DFT results

## TaNbRu6 (P4/mmm), +1.6% biaxial strain in the (001) plane, other dimensions held
LDA results
remark: doubtful
total energy per atom referenced to zero strain: 13.32 meV atom⁻¹

## nordenskiöldine (CaB2SnO6)
PBE results
average electron effective mass: 0.70 m_0

## Ti3V2N5 (Immm)
GFN1-xTB (tight binding) results
cell volume per atom: 8.3 Å^3/atom

## FeNiB2 (Pmn2_1), +1% equibiaxial strain in (001)
LDA results
remark: doubtful
near-Fermi-level density of states (DOS, window half-width ≈ 0.2 eV): 0.281 states/eV per atom

## HgSiCSe, two-dimensional structure, strained +6% along both in-plane axes
PET-OMAD-S (machine-learned potential) results
remark: without LO-TO splitting
highest-frequency Γ mode without LO–TO splitting: 784 1/cm

## Sr2HfTiO6 (Amm2), -2.4% biaxial strain in the (001) plane, other dimensions held
PBE results
remark: doubtful
harmonic mean of the directional hole effective masses: 1.286 m_0

## Sr2ZrCrO6 (P4/mmm)
PBE results
theoretical bandgap: 0.00 eV

## Mg2PCl (R3m)
PBE results
remark: doubtful: the gap is so narrow that the bands may be inverted
harmonic mean of the directional hole effective masses: 0.353 m_0

## Pd3Ni3Zn2N2 (P4mm)
MACE-MPA-0 (machine-learned potential) results
arithmetic mean of the Voigt and Reuss shear moduli: 52.46 GPa
Young's modulus (Voigt–Reuss–Hill average): 142.8 GPa
elastic stiffness coefficient c11: 276.5 GPa
elastic stiffness coefficient c12: 118.0 GPa
elastic stiffness coefficient c13: 122.2 GPa
elastic stiffness coefficient c33: 261.5 GPa

## Ba3La2Bi3 (P-4m2)
r²SCAN results
near-Fermi-level density of states (DOS, window half-width ≈ 0.2 eV): 1.137 states/eV per atom

## InGa4AlAs6 (Cm)
PET-OMat-S (machine-learned potential) results
bulk modulus B: 59 GPa

## L12 SnPd3 (Pm-3m)
PBEsol results
arithmetic mean of the Voigt and Reuss shear moduli: 66.54 GPa
Young's modulus (Voigt–Reuss–Hill average): 177.7 GPa
elastic stiffness coefficient c11: 243.9 GPa
elastic stiffness coefficient c12: 147.1 GPa
elastic stiffness coefficient c44: 82.31 GPa
ν (Hill average): 0.335

## HfW2TiO8 (P2/m)
BLYP results
magnetization M: 0.05 μ_B/atom

## MgGa2Sb2 (R-3m)
WC results
remark: without LO-TO splitting
highest-frequency Γ mode without LO–TO splitting: 251 1/cm

## WMoTe4, sheet
r²SCAN results
theoretical E_g^dir: 1.269 eV

## Fe3Co2Ni (Cmmm)
PBE results
a: 3.900 Å
unit cell dimension b: 11.71 Å
unit cell dimension c: 3.018 Å
ρ_calc: 8.292 g/cm³
mean distance to the closest neighbouring atom: 2.456 Å
minimum distance from Fe to its nearest neighbors: 2.446 Å

## KInP2S7 (C2), +3% biaxial strain in the (010) plane, other dimensions held
r²SCAN results
theoretical E_g^dir: 2.487 eV

## K3Cl2I (P-6m2), at 2 GPa
LDA results
cell volume per atom: 29.4 Å^3/atom

## PVO4 (Cmmm)
SevenNet-0 (machine-learned potential) results
remark: not the ground state
bulk modulus B: 260 GPa

## BiNbSe4 (Cmmm)
AM05 results
ΔE_f: -0.31 eV per atom

## CdCuO2 (R3m)
PBEsol results
near-Fermi-level density of states (DOS, window half-width ≈ 0.2 eV): 0.800 states/eV per atom
average Fermi velocity: 1.837 10⁵ m/s
spin polarisation of the electronic states near the Fermi level: -31.81 %
maximum atom-resolved spin moment: 0.285 μ_B

## Cu2OBr2 (Pmmm)
r2SCAN+D4 results
near-Fermi-level density of states (DOS, window half-width ≈ 0.2 eV): 0.861 states/eV per atom
spin polarisation of the electronic states near the Fermi level: -60.79 %
maximum atom-resolved spin moment: 0.355 μ_B

## IrNi3Si2 (P-3m1)
SCAN results
remark: doubtful: it includes the strain energy of another functional's geometry
ΔE_f: -0.53 eV per atom

## B3 magnesium sulfide, -0.75% axial strain in the [111] direction
GW (G0W0 from LDA) results
theoretical E_g^dir: 5.025 eV